First-principles data

(100)-oriented Si<sub>0.5</sub>Ge<sub>0.5</sub> (2×1 surface reconstruction, termination of 1 Cl/dimer atom), one impact of a neutral 35 eV Ar atom, incident along the surface normal, impact point 0.1 Å from the centre of the widest gap among the topmost atoms, path 1.85 Å from Ge at 1.2 Å below the top and 0.23 Å from Ge at 2.5 Å below the top, substrate at 0 K, depths relative to the highest host atom, positive downward / r2SCAN molecular dynamics (remark: one trajectory, not a mean) / rise in potential energy 31.3 fs into the simulation 1.13 eV / rise in potential energy 36.4 fs into the simulation 3.60 eV / rise in potential energy 48.8 fs into the simulation 24.25 eV / rise in potential energy 51.6 fs into the simulation 20.81 eV / rise in potential energy 108.8 fs into the simulation 19.95 eV / rise in potential energy 180.2 fs into the simulation 14.77 eV
pristine Si(100) in the p(2×2) buckled-dimer reconstruction after an uptake of 1.7 H atoms nm⁻², recoil ejection of SiH from the surface, T = 0 K, supercell area 1.18 nm², one trajectory following a 9.505 eV outward normal recoil of the whole SiH species, with its Si atom 1.38 Å deeper than the topmost atom and 3 Si–Si bonds to the surface / r2SCAN molecular dynamics / rise in potential energy 74.69 fs into the simulation 6.97 eV / rise in potential energy 94.27 fs into the simulation 7.38 eV / rise in potential energy 114.07 fs into the simulation 7.37 eV / rise in potential energy 131.67 fs into the simulation 7.25 eV
reconstructed amorphous SiO<sub>2</sub> with F, one impact of a neutral 25 eV Xe atom, incidence along the surface normal, impact parameter 0.56 Å with respect to F at 1.4 Å depth and 0.92 Å with respect to Si at 2.3 Å depth, surface temperature 0 K, depth counted downward from the top host atom / r2SCAN molecular dynamics (remark: the total energy wasn't well conserved; one trajectory, not a mean; a learned potential made the glass) / rise in potential energy 1.3 fs into the simulation -0.03 eV / rise in potential energy 11.6 fs into the simulation 0.09 eV / rise in potential energy 22.4 fs into the simulation 1.24 eV / rise in potential energy 33.9 fs into the simulation 4.48 eV / rise in potential energy 47.1 fs into the simulation 4.79 eV / rise in potential energy 63.3 fs into the simulation 9.59 eV
bare Mo(110), one impact of a neutral 50 eV Ar atom, incident along the normal, aimed at a point 0.1 Å from the middle of the widest gap between the top atoms, on a line that passes 1.56 Å from Mo at the top and 1.72 Å from Mo at the top, slab at 0 K, depths below the host's highest atom, negative above it / r2SCAN molecular dynamics (remark: one trajectory, not a mean) / rise in potential energy 27.9 fs into the simulation 21.17 eV / rise in potential energy 34.1 fs into the simulation 21.23 eV / rise in potential energy 38.5 fs into the simulation 28.40 eV / rise in potential energy 66.8 fs into the simulation 25.67 eV / rise in potential energy 123.9 fs into the simulation 34.52 eV / rise in potential energy 158.3 fs into the simulation 32.99 eV